* C40 tungsten disilicide, (0001) plane strained biaxially by -2.4%: hybrid DFT (HSE06) calculated electronic band gap 0.7 eV [experiment: WSi2 (hexagonal, P6222): band gap = 0.4 eV (film, thermal gap from intrinsic region above 800 K, metastable phase, sheet resistivity vs temperature)]
* SnHfZrPb₃O₉ (Pm), +0.5% uniaxial strain parallel to [100]: DFT (PBEsol) calculated electronic band gap 2.7 eV
* PtSn₂ZrSe₈ (C2/m), +4.5% shear deformation between [001] and [010]: PBE0 calculated electronic band gap 1.4 eV
* SiGe₂N₄ (P2₁/m): r2SCAN+rVV10 calculated electronic band gap 3.4 eV
* orthorhombic zinc silicon nitride: vdW-DF-cx calculated electronic band gap 3.6 eV
* Ti₂TaC₂Si (P3m1), +3% shear deformation between [11̄00] and [112̄0]: DFT (r2SCAN) calculated electronic band gap 0.0 eV
* Pb4SnSe5 (I4/mmm): hybrid DFT (HSE06) calculated electronic band gap 0.4 eV
* HgPbS₂ (R3m): DFT-LDA calculated electronic band gap 0.6 eV
* BaAlSiH (P3m1), +1% biaxial strain in the (0001) plane: HSE06@PBE calculated electronic band gap 1.1 eV
* ScGa3O6 (P-3m1), on the lattice of ScIn3O6: HSEsol calculated electronic band gap 1.9 eV
* In₃P₂As (Cm), ordering with Cm symmetry, 39% of pairs unlike: HSE06@PBE calculated electronic band gap 0.9 eV
* NbInC₂ (P6₃mc): HSE06@PBE calculated electronic band gap 1.2 eV
* BiLiNF (P3m1): hybrid DFT (HSE06) calculated electronic band gap 2.4 eV
* Sn₂SrSb₂ (P3̄m1): hybrid DFT (HSE06) calculated electronic band gap 0.0 eV
* HgSb₃ (Pm3̄m): SCAN calculated electronic band gap 0.0 eV
* silver plumbite (Ag₂PbO₂) (C2/c): hybrid DFT (HSE06) calculated electronic band gap 2.3 eV
* WCaBa₂S₆ (I4/m), (001) plane strained biaxially by -1%: HSE06@PBE calculated electronic band gap 1.2 eV
* Ce3Ga (Pm-3m), at 2 GPa: PBE+SOC calculated electronic band gap 0.0 eV
* Al₄Cu₂Ni₃Pt (P3m1): DFT (r2SCAN) calculated electronic band gap 0.0 eV
* rutile TiO2 (P42/mnm): HSE03 calculated electronic band gap 3.0 eV [experiment: band gap = 3.0 eV (rutile)]
* TlCuSe₂ (I4̄2d), (110) plane strained biaxially by -2.25%: PW91 calculated electronic band gap 0.0 eV
* NiRu₂ (P3̄m1): DFT (PBE) calculated electronic band gap 0.0 eV
* hafnium silicate (HfSiO₄) (Cmmm): DFT (PBEsol) calculated electronic band gap 1.8 eV [experiment: HfSiO4 (amorphous): band gap = 6.0 eV]
* Ga₄Ni₃Pt (R3): DFT (PBE) calculated electronic band gap 0.0 eV